Calculated properties

bare Cu(111) slab, bis(tert-butylimido)bis(dimethylamido)molybdenum adsorbed, cell footprint 1.48 nm² by transition-state theory on r²SCAN+rVV10 -> Arrhenius desorption activation energy of the intact molecule at 250 °C 1.91 eV, log10 of the prefactor of molecular desorption in s⁻¹ at 250 °C 22.7, common logarithm of k_des in s⁻¹ for the molecularly adsorbed species leaving intact at 150 °C -0.1, common logarithm of k_des in s⁻¹ for the molecularly adsorbed species leaving intact at 250 °C 4.3, common logarithm of k_des in s⁻¹ for the molecularly adsorbed species leaving intact at 350 °C 7.2, common logarithm of k_des in s⁻¹ for the molecularly adsorbed species leaving intact at 450 °C 9.3
the gas-phase reaction GeCl3(NEtMe) → GeCl3(NHMe) + C2H4 by ωB97M-V//PBE0-D3(BJ) (remark: not checked against measurements) -> molar enthalpy of reaction, Δ_rH_m, at 298 K 80.1 kJ mol⁻¹, reaction free energy at 298 K and 1 bar 30 kJ mol⁻¹, reaction free energy at 500 K and 1 bar -6 kJ mol⁻¹, reaction free energy at 700 K and 1 bar -41 kJ mol⁻¹
the reaction H2O* → OH* + H* on Al-terminated RuAl(100) by harmonic transition-state theory on RPBE//rev-vdW-DF2 -> log10 of the forward rate coefficient in s⁻¹ at 200 °C 9.1, log10 of the forward rate coefficient in s⁻¹ at 300 °C 9.6, log10 of the forward rate coefficient in s⁻¹ at 400 °C 10.0, log10(k_rev/s⁻¹) at 300 °C, per site at unit coverages 1.2, log10 of the reactive sticking coefficient at 300 °C -3.6
In₂O₃ (amorphous), In atom (bonded to 5 O at 2.01 to 2.26 Å), pristine, quenched model 3 by r²SCAN (remark: such values missed their lab check, which had only other elements; a learned potential made the glass) -> QCC C_Q for In-115 -242 MHz, electric field gradient asymmetry parameter 0.50
monoclinic InGaZnO₄ (#10), point defect Nᵢ, ordered cations, spin moment of 2 μB in the +1 charge state and 1 μB in the 0 charge state, with the +1 state in a metastable geometry by DD-r²SCAN + one-dimensional multiphonon theory with HSE06 coupling (remark: one charge is never the lowest (negative U); from an extrapolated curve; other routes probably dominate; such values missed their lab check badly, and real capture can be far faster) -> direct nonradiative multiphonon electron capture cross section at T = 300 K, initial charge state +1 9e-15 cm², direct non-radiative multiphonon capture cross-section for holes at 300 K, defect initially in charge state 0 6.5e-21 cm²
Hf in place of one Mo atom 2.1 Å below the Mo(110) surface by RPBE on rescaled rev-vdW-DF2 geometries (remark: the same calculation in rev-vdW-DF2 missed its lab check on pure metals) -> Hf_Mo defect formation energy with chemical potentials from solid Hf and solid Mo -0.34 eV, solute segregation energy (zero at the corresponding site 4.4 Å deep, negative where this site is more stable) 0.08 eV
bare InP(110) surface, etch step *InF + F2(g) → *InF-F + F (on 1 P) (F2 splitting its F-F bond; once the site has reacted with 1 F2), simulation cell with a 1.47 nm² cross-section parallel to the surface by HSE06-D3(BJ)//r²SCAN+rVV10 (remark: not checked against measurements; a barrierless path may exist; a higher saddle may lie on the way; a lower path may exist; the saddle covers only a later part of the step) -> E_a from the initial state of the path 0.17 eV, transition state energy with respect to the separated reactants -5.68 eV
TiN (Fm-3m), interstitial Cl, most stable site, Cl takes a site of N and pushes that atom out, Cl next to 6 Ti and 6 N, host N displaced off the lattice sites by r²SCAN -> Bader charge on Cl -0.82 e, Cl Bader volume 14.7 Å^3
otherwise H-covered Si(001)-2×1, reaction GeH3CH3(g) → GeH2CH3* + H* (dissociative adsorption) at the two atoms of one dimer (bare Si and bare Si), 2.36 nm² cell by r²SCAN+rVV10 -> Ge-Si internuclear distance across the new bond in the optimized product structure 2.39 angstrom, H-Si internuclear distance across the new bond in the optimized product structure 1.49 angstrom
H-transfer step from adsorbed SiH₂OH to the Ru(0001) surface, SiH₂OH* → SiHOH* + H* by r²SCAN+rVV10//rev-vdW-DF2 (remark: not checked against measurements; a bond is so stretched that an adsorbate may be little more than its pieces) -> energy of reaction with all species adsorbed separately -0.34 eV
aqueous cleavage of the Si-O bond of Si(OSiH3)2(SiH3)-OSiH3 (a cluster model of silicon's native oxide) by F⁻, associative pathway, 3 additional explicit waters, etchant concentration 1 mol/L by ωB97M-V/C-PCM//B3LYP-D4 (remark: this method missed its lab check) -> ΔG‡(25 °C, largest rise from reactants or any earlier minimum) 67.7 kJ mol⁻¹, log₁₀(k_TST/s⁻¹) per bond (25 °C, [etchant] = 1 M) 0.9
O⁻ + FeO dissociation channel of isolated FeO₂⁻ by ωB97M-V//ωB97X-D3(BJ) (remark: not checked against measurements; unsure, as CCSD(T) disagrees; may be wrong, to judge by measurements; a ground state's spin is unsure) -> dissociation energy at 0 K 4.94 eV